DFT results

Task: estimate the DFT-r2SCAN result for LaBi2O4I (P4/mmm).
Answer: optical dielectric constant 6.10

Q: What does DFT-r2SCAN give for MoBiLuO₆ (Pca2₁, no. 29)?
A: The optical dielectric constant is 5.06, the lowest zone-center optical phonon frequency is 42 cm-1, the highest Γ-point phonon frequency including LO–TO splitting is 909 cm-1 and the average polar-mode frequency ⟨ω⟩ is 105 cm-1.

Q: What does DFT-r2SCAN give for La₄O₄Se₃ (Amm2, no. 38)?
A: The optical dielectric constant is 7.14, the lowest zone-center optical phonon frequency is 42 cm-1 and the highest Γ-point phonon frequency including LO–TO splitting is 508 cm-1.

Q: What does DFT-r2SCAN give for Mg₂NaRbF₆ (Pmc2₁, no. 26)?
A: The optical dielectric constant is 2.01, the min. optical phonon freq. is 65 cm-1, the highest Γ-point phonon frequency including LO–TO splitting is 601 cm-1 and the frequency of Na vibrating in phase with its periodic images is 122 cm-1.

Q: What does DFT-r2SCAN give for PtNa₂Cl₄ (P4/m, no. 83)?
A: The optical dielectric constant is 2.91, the min. optical phonon freq. is 33 cm-1, the highest Γ-point phonon frequency including LO–TO splitting is 330 cm-1 and the frequency of Na vibrating in phase with its periodic images is 125 cm-1.

Task: estimate the DFT-r2SCAN result for TaO₂F (Pmma, no. 51).
Answer: optical dielectric constant 3.82

Q: What does DFT-r2SCAN give for GaBe₂LiS₄ (I4̄2m, no. 121)?
A: The optical dielectric constant is 4.89, the lowest zone-center optical phonon frequency is 170 cm-1, the highest Γ-point phonon frequency including LO–TO splitting is 608 cm-1 and the average polar-mode frequency ⟨ω⟩ is 324 cm-1.

Q: What does DFT-r2SCAN give for MoWO₆ (Pc, no. 7)?
A: The optical dielectric constant is 5.54.